When ZrSi2O6 (C2/c) is calculated with DD-r2SCANH with spin-orbit coupling, the calculated energy band gap is 8.80 eV.

We ran HSE06 on InAsTe3 (P2_1/c) and found that its calculated energy band gap is 1.08 eV.

When PrTa3O9 (P2_1/m) is calculated with r2SCAN (remark: 4f levels left out), the calculated energy band gap is 3.75 eV.

We ran DD-r2SCANH with spin-orbit coupling on Ba2LuBiO6 (R-3) and found that its calculated energy band gap is 4.14 eV.